Simulation summary

W2C [P-31m], Cl migration by the interstitial mechanism, in the fastest direction, within the (001) plane, under 1 bar of Cl2, as if the solution stayed dilute and no compound formed / RPBE + harmonic transition-state theory on rescaled r2SCAN geometries and vibrations (remark: not checked against measurements; reaching this path from the most stable site may cost more) / log10 P (permeability in atoms/m/s, T = 100 °C) -75.4 / log10 P (permeability in atoms/m/s, T = 400 °C) -34.2 / log10 P (permeability in atoms/m/s, T = 800 °C) -15.1
TaB2 [P6/mmm], C migration by the interstitial mechanism, in the fastest direction, within the (001) plane, under 1 bar each of CH4 and H2, as if the solution stayed dilute and no compound formed / r2SCAN + harmonic transition-state theory (remark: not checked against measurements; the real crystal is probably full of vacancies, unlike this ideal one) / log10 P (permeability in atoms/m/s, T = 100 °C) -70.0 / log10 P (permeability in atoms/m/s, T = 400 °C) -26.6 / log10 P (permeability in atoms/m/s, T = 800 °C) -6.2
tetragonal Ti$_2$N [P4$_2$/mnm, #136], diffusion of interstitial I, direction of maximum diffusivity [001], in I2 at 1 bar, extrapolated from infinite dilution, compound phases not considered / r2SCAN+rVV10 + harmonic transition-state theory on rescaled r2SCAN geometries and vibrations (remark: not checked against measurements; the lowest interstitial has a host atom off its site, which may take a high barrier to reach; in the undisturbed crystal it would dissolve less, bind to vacancies more strongly and perhaps move faster; the small cell strains the interstitial, raising its energy; the small cell strains the saddle, raising its energy; one saddle of the network is mostly a move of host atoms, with an assumed prefactor; reaching this path from the most stable site may cost more) / log10 P (permeability in atoms/m/s, T = 100 °C) -80.2 / log10 P (permeability in atoms/m/s, T = 400 °C) -37.1 / log10 P (permeability in atoms/m/s, T = 800 °C) -17.1
hexagonal Ti$_5$Si$_3$ [P6$_3$/mcm, #193], diffusion of interstitial Br, direction of maximum diffusivity [001], in Br$_2$ at 1 bar, extrapolated from infinite dilution, compound phases not considered / r2SCAN + harmonic transition-state theory (remark: not checked against measurements; one saddle of the network is mostly a move of host atoms, with an assumed prefactor) / log10 P (permeability in atoms/m/s, T = 100 °C) -18.9 / log10 P (permeability in atoms/m/s, T = 400 °C) -3.2 / log10 P (permeability in atoms/m/s, T = 800 °C) 4.2
hexagonal WC [P-6m2, #187], diffusion of interstitial N, ground state N_C with the C atom pushed out, fast axis, weakly anisotropic, p(N$_2$) = 1 bar, infinite dilution, compound formation suppressed / r2SCAN + harmonic transition-state theory (remark: not checked against measurements; a lower path may have been missed) / log10 P (permeability in atoms/m/s, T = 100 °C) -68.2 / log10 P (permeability in atoms/m/s, T = 400 °C) -29.5 / log10 P (permeability in atoms/m/s, T = 800 °C) -11.5
cubic ZrC [Fm-3m, #225], diffusion of interstitial F, lowest-energy state has F occupying a C site with that C displaced, F$_2$ partial pressure 1 bar, assuming dilute solution and no compound / RPBE + harmonic transition-state theory on rescaled r2SCAN geometries and vibrations (remark: not checked against measurements; reaching this path from the most stable site may cost more; beyond the dilute limit, so only a formal value) / log10 P (permeability in atoms/m/s, T = 100 °C) -21.3 / log10 P (permeability in atoms/m/s, T = 400 °C) -3.7 / log10 P (permeability in atoms/m/s, T = 800 °C) 4.5
TiSi2 [Cmcm], C migration by the interstitial mechanism, in the fastest direction, along [001], under 1 bar each of CH4 and H2, as if the solution stayed dilute and no compound formed / r2SCAN+rVV10 + harmonic transition-state theory on rescaled r2SCAN geometries and vibrations (remark: not checked against measurements) / log10 P (permeability in atoms/m/s, T = 100 °C) -39.7 / log10 P (permeability in atoms/m/s, T = 400 °C) -9.6 / log10 P (permeability in atoms/m/s, T = 800 °C) 4.6
cubic Al [Fm-3m, #225], diffusion of interstitial I, lowest-energy state has I occupying an Al site with that Al displaced, I2 partial pressure 1 bar, assuming dilute solution and no compound / r2SCAN+rVV10 + harmonic transition-state theory on rescaled r2SCAN geometries and vibrations (remark: not checked against measurements; the small cell strains the interstitial, raising its energy; the small cell strains the saddle, raising its energy; one saddle of the network is mostly a move of host atoms, with an assumed prefactor; a lower path may have been missed; reaching this path from the most stable site may cost more) / log10 P (permeability in atoms/m/s, T = 100 °C) -81.1 / log10 P (permeability in atoms/m/s, T = 400 °C) -37.2 / log10 P (permeability in atoms/m/s, T = 800 °C) -16.8
ZrSi2 [Cmcm], P migration by the interstitial mechanism, at rest P takes a site of Si and pushes that atom out, in the fastest direction, along [100], under 1 bar of P2, as if the solution stayed dilute and no compound formed / r2SCAN + harmonic transition-state theory (remark: not checked against measurements; one saddle of the network is mostly a move of host atoms, with an assumed prefactor; a lower path may have been missed) / log10 P (permeability in atoms/m/s, T = 100 °C) -24.3 / log10 P (permeability in atoms/m/s, T = 400 °C) -5.7 / log10 P (permeability in atoms/m/s, T = 800 °C) 3.0
TiAlN2 [I41/amd], S migration by the interstitial mechanism, at rest S takes a site of N and pushes that atom out, in the fastest direction, within the (001) plane, under 1 bar each of H2S and H2, as if the solution stayed dilute and no compound formed / r2SCAN+rVV10 + harmonic transition-state theory on rescaled r2SCAN geometries and vibrations (remark: not checked against measurements; the small cell strains the interstitial, raising its energy; the small cell strains the saddle, raising its energy; one saddle of the network is mostly a move of host atoms, with an assumed prefactor; a lower path may have been missed) / log10 P (permeability in atoms/m/s, T = 100 °C) -114.3 / log10 P (permeability in atoms/m/s, T = 400 °C) -54.8 / log10 P (permeability in atoms/m/s, T = 800 °C) -27.0